Computed values

Calculations on an O atom (bonded to 1 In and 3 Zn; 2.91 Å from the defect) at interstitial H (charge -1; as H on metal; nearest metals Zn at 1.7 Å, Ga at 1.8 Å, Zn at 2.2 Å, Ga at 2.9 Å and Ga at 3.1 Å) in low-density a-InGaZnO4 model with ρ = 5.53 g·cm⁻³ with r2SCAN (remark: such values missed their lab check; a learned potential made the glass; usually not the lowest form at this charge; the sign means little, as η is near 1) yield a ¹⁷O quadrupolar coupling constant C_Q of -1.66 MHz and a quadrupole asymmetry parameter η of 0.94.